DFT results

Within HSE, tetragonal Co-Pt compound Co₃Pt (P4/mmm, no. 123) (remark: doubtful: it includes the strain energy of another functional's geometry) is found to have a ΔE_f of -0.16 eV atom⁻¹.

A 2D slab of NiO₂ (nickel oxide) (double layer, interlayer rotation 180°, O–O eclipsed across the interface) was studied in HSE06+D3, where its IP equals 9.71 eV.

Within PET-OMat-S (machine-learned potential), monoclinic Fe-Co-Ni-Pt compound FeCo₂Ni₂Pt (Cm, no. 8) (2/2 SL) is found to have a Voigt–Reuss–Hill shear modulus of 87.29 GPa, a Young's modulus (Voigt–Reuss–Hill average) of 223.2 GPa, a Poisson's ratio (Voigt–Reuss–Hill average) of 0.278, a v_L (polycrystal) of 5.002 km/s, a transverse acoustic velocity v_T in polycrystalline form of 2.773 km/s and an elastic Debye temperature θ_D of 403.3 K.

hexagonal Zr-Pd-Zn-Ga compound Zr₂Pd₄ZnGa (P6̄m2, no. 187) (2/2 SL) was studied in PET-OMAD-S (machine-learned potential), where its Voigt–Reuss–Hill shear modulus equals 44.55 GPa, its Young's modulus (Voigt–Reuss–Hill average) equals 121.3 GPa, its Poisson's ratio (Voigt–Reuss–Hill average) equals 0.362, its v_L (polycrystal) equals 4.710 km/s, its transverse acoustic velocity v_T in polycrystalline form equals 2.193 km/s and its elastic Debye temperature θ_D equals 287.9 K.

Within GGA-PBEsol, CrB-type YGe is found to have an electronic density of states near the Fermi level (within about 0.4 eV) of 0.508 states/eV per atom.

Within GGA-PBEsol, rhombohedral Ti₂Ta₂Ru₂Co₃Ni₃ (R3m, no. 160) (2/2 SL) is found to have a volume of 12.8 A^3/atom.

orthorhombic WAs (tungsten arsenide) (Pnma, no. 62) was studied in HSE, where its calculated E_gap equals 0.00 eV.

Within PET-OMat-S (machine-learned potential), orthorhombic Cu-Ag-Sn compound Cu₃Ag₃Sn₂ (Pmm2, no. 25) (1/1 SL) is found to have a volume of 17.1 A^3/atom.